First-principles data

Crystal; Theory; Valence offset (film less substrate) [eV]; Conduction offset (film less substrate) [eV]
I-42d CuInS2(110) on P21/c LaTaO4(001), fit 2; r2SCAN+rVV10 with HSE06 band edges; 2.73; -1.08